Calculated properties

## thermal ALD of Ni2Al3 on Al-terminated Ni2Al3(10-11) from Ni(Me-amd)2, then AlH3(N(CH3)3), doses: 10 Pa for 2 s then 100 Pa for 10 s, with 5 s purges, Me-amd: N,N'-dimethylacetamidinate
a mean-field microkinetic model on optB88-vdW//rev-vdW-DF2 (worse than guessing on published processes) results
remark: this model missed its lab check; growth from the precursor alone may be false; the precursor already loosens a ligand as it lands; the model has no sink for the precursor's carbon, so any that stays limits growth; saturation is unsure, as dense layers rebuild the surface; unlimited, CVD-like growth from an endless supply of gas, off the film's composition, with solid C favoured; the co-reactant alone keeps depositing its own metal
net Al growth per cycle (400 °C): 0.00 atoms/nm²
net Ni growth per cycle (400 °C): 35000 atoms/nm²

## gaseous MgCl(NEtMe), name: chloro(ethylmethylamido)magnesium
PBE0-D3(BJ)//ωB97X-D3(BJ) results
remark: not checked against measurements
vertical ionization energy: 7.58 eV
adiabatic ionization energy: 7.33 eV
adiabatic electron affinity: 0.76 eV
anion vertical detachment energy: 1.59 eV

## amorphous SiO2 surface with a coverage of 4.1 OH/nm², etch step (*O)2SiF2 + HF(g) + MeOH(g) → (*O)SiF3 + *OH + CH3OH(g) (HF breaking the Si-O back bond, with MeOH as the proton's relay; once the site has reacted with 1 HF), at the silicon atom that originally has 1.57 and 1.58 Å Si-F bonds and 1.60 and 1.61 Å Si-O bonds, losing the 1.61 Å bond, 1.45 nm² per cell
RPBE//r²SCAN+rVV10 results
remark: r2SCAN+rVV10 missed its lab check on barriers; a higher saddle may lie on the way; one patch of a glass that a learned potential made; one site of one small amorphous model; the surface is metastable, as it has a lower form
activation barrier (from the adsorbed state): 0.82 eV
transition-state energy (relative to the separated reactants): 0.07 eV
reverse barrier (from the adsorbed products): 0.60 eV

## Nb diffusion along the coincidence interface of Mo(110) with Ti-terminated TiN(111), matched at 14:13 surface cells, rotated by 0.8°, TiN strained by 0.2% and -2.7%
PBEsol results
remark: the same calculation in r2SCAN missed its lab check; an idealized interface
activation energy including any defect formation (along [-111]): 4.18 eV
activation energy including any defect formation (along [1-12]): 4.18 eV
activation energy in the easiest direction minus the bulk's: -0.09 eV
activation energy in the easiest direction minus the bulk's, plus the segregation energy: -0.03 eV